Simulation summary

1. Sr8GaSn2 (C2/m): DFT-r2SCAN DOS at the Fermi level (SOC included) 0.38 per eV per atom
2. Al$_3$Ti$_{12}$Sb (Pmmm): DFT-r2SCAN DOS at the Fermi level (SOC included) 0.95 per eV per atom
3. AuGa (Cmcm): DFT-r2SCAN DOS at the Fermi level (SOC included) 0.30 per eV per atom
4. Ga$_2$Au$_8$Mn (C2/m): DFT-r2SCAN DOS at the Fermi level (SOC included) 0.26 per eV per atom
5. Sr2FePtO6 (C2/m): r2SCAN+U DOS at the Fermi level (SOC included) 0.43 per eV per atom
6. Pt$_3$Ba$_4$ (I-43d): DFT-r2SCAN DOS at the Fermi level (SOC included) 0.52 per eV per atom
7. IrRhNiW (I-4m2): DFT-r2SCAN DOS at the Fermi level (SOC included) 0.82 per eV per atom, cohesive energy E$_c$ including the spin-orbit interaction 6.18 eV per atom
8. Zn$_{15}$Pt$_2$Y$_2$ (R-3m): DFT-r2SCAN DOS at the Fermi level (SOC included) 0.37 per eV per atom, cohesive energy E$_c$ including the spin-orbit interaction 2.52 eV per atom
9. BiCa$_4$AsN (Cmcm): r2SCAN+rVV10 DOS at the Fermi level (SOC included) 0.43 per eV per atom
10. Ca5PdPt2 (I4/mcm): DFT-r2SCAN DOS at the Fermi level (SOC included) 0.40 per eV per atom
11. TaHfC (Pnma): DFT-r2SCAN DOS at the Fermi level (SOC included) 0.46 per eV per atom, cohesive energy E$_c$ including the spin-orbit interaction 7.74 eV per atom
12. BiGa$_4$Au$_3$Ba$_2$ (P-4m2): DFT-r2SCAN DOS at the Fermi level (SOC included) 0.36 per eV per atom